Simulation summary

Pb2HfTiO6 (lead hafnium titanium oxide) (P4mm, #99), neutral O self-interstitial, 30-atom cell, from the pure elements by r2SCAN+rVV10 => defect formation enthalpy ΔHf 1.2 eV
ordered MnS0.5Se0.5 (P3m1, #156) by DFT (PBEsol) (remark: not the ground state; doubtful) => DOS near EF (about ±0.2 eV) 0.361 states/eV per atom, degree of spin polarisation around EF -37.40 %
antimony telluride (Pnma, #62) by HSE03 => calculated electronic band gap 0.6 eV; vs experimental value: Sb2Te3 (tetradymite, R-3m): band gap = 0.3 eV (298 K)
NaLuSSe (I41md, #109) by MACE-MPA-0 (machine-learned potential) => ΔHf -1.7 eV/atom
SnSb2Te4 (R-3m), sheet, 1 layer by LAK (remark: doubtful: it includes the strain energy of another functional's geometry) => ΔHf 0.0 eV/atom
ordered W0.5Mo0.5Te2 (Pm, #6) by vdW-DF (remark: doubtful: it relaxed to a cell whose proportions differ from the given one's by over 8%) => ΔHf -0.1 eV/atom
RuIrSi2 (ruthenium iridium silicide), (110)-oriented slab, about 15 Å thick, with Ni for the outermost Ru by DFT (PBEsol) => mean nearest-neighbor separation 2.446 Å, thickness between the outermost atoms 12.73 Å, nearest-neighbour separation between a substitutional atom and the host film 2.287 Å
hexagonal close-packed nickel, (0001) facet, 4.0 Å film by CHGNet 0.3.0 (machine-learned potential) => E_surf 1.8 J/m²; vs experimental value: Ni (Fm-3m): mean surface energy = 2.28 J/m² (crystal-vapor)
AlInB4N6 (Cm, #8), neutral missing B atom (site 4 of 4), 36-atom cell, from the pure elements by SevenNet-0 (machine-learned potential) => defect formation enthalpy ΔHf 5.9 eV
CdCaAg4N2I2 (I4/mmm, #139) by DFT (PBE) => crystal density 7.001 g/cc, mean nearest-neighbor separation 2.512 Å, unit-cell edge length a 6.628 Å, length of lattice vector c 9.350 Å, mean bond length at the Ca site for 2-fold coordination 2.452 Å
Ca2ZrTiO6 (calcium zirconium titanium oxide) (C2/m, #12) by DFT (r2SCAN) (remark: doubtful: the cell and its end members may not have kept one structure) => energy of mixing ΔE_mix (reference states: CaTiO3 and CaZrO3, both in space group Imma) 12.33 meV atom⁻¹
palladium(II) selenide (P63/mmc, #194) by DFT (r2SCAN) => DOS near EF (about ±0.4 eV) 0.508 states/eV per atom